We ran r2SCAN+U on Li2TiV3O8 (R-3m) and found that its 3d orbital population per Ti atom (occupied states) is 1.9, its EF-referenced center of mass of the occupied Ti 3d partial DOS is -5.23 eV, its 3d orbital population per V atom (occupied states) is 3.1, its EF-referenced center of mass of the occupied V 3d partial DOS is -3.13 eV, its 2p orbital population per O atom (occupied states) is 5.0 and its EF-referenced center of mass of the occupied O 2p partial DOS is -4.49 eV.
When La10Se19 (P4_2/n) is calculated with r2SCAN+rVV10, the 5d orbital population per La atom (occupied states) is 1.8, the 4f orbital population per La atom (occupied states) is 0.2, the occupied La 4f band centre relative to the VBM is -1.63 eV, the 4p orbital population per Se atom (occupied states) is 4.5 and the occupied Se 4p band centre relative to the VBM is -2.38 eV.
We ran DFT-r2SCAN on ZrNiPtAl (F-43m) and found that its 3p orbital population per Al atom (occupied states) is 2.5 and its EF-referenced center of mass of the occupied Al 3p partial DOS is -3.72 eV.
When La3Ni6P5 (Pmmn) is calculated with DFT-r2SCAN, the 5d orbital population per La atom (occupied states) is 2.4, the 4f orbital population per La atom (occupied states) is 0.2, the EF-referenced center of mass of the occupied La 4f partial DOS is -2.09 eV, the 3d orbital population per Ni atom (occupied states) is 8.9, the EF-referenced center of mass of the occupied Ni 3d partial DOS is -2.06 eV and the 3p orbital population per P atom (occupied states) is 3.8.
We ran DFT-r2SCAN on Sr3Ag2Al4 (C2/m) and found that its 4d orbital population per Ag atom (occupied states) is 9.8, its EF-referenced center of mass of the occupied Ag 4d partial DOS is -5.34 eV, its 3p orbital population per Al atom (occupied states) is 2.7 and its EF-referenced center of mass of the occupied Al 3p partial DOS is -1.89 eV.
When Ti4SiPN2 (P-6m2) is calculated with DFT-r2SCAN, the 2p orbital population per N atom (occupied states) is 4.1 and the EF-referenced center of mass of the occupied N 2p partial DOS is -5.60 eV.
When Pd3V4Te16 (C2/m) is calculated with r2SCAN+rVV10, the 4d orbital population per Pd atom (occupied states) is 9.2, the EF-referenced center of mass of the occupied Pd 4d partial DOS is -3.79 eV, the 3d orbital population per V atom (occupied states) is 3.9, the EF-referenced center of mass of the occupied V 3d partial DOS is -1.60 eV, the 5s orbital population per Te atom (occupied states) is 1.9 and the EF-referenced center of mass of the occupied Te 5s partial DOS is -11.33 eV.
When TiMnGa4 (P4/mmm) is calculated with DFT-r2SCAN, the 4p orbital population per Ga atom (occupied states) is 2.1 and the EF-referenced center of mass of the occupied Ga 4p partial DOS is -3.48 eV.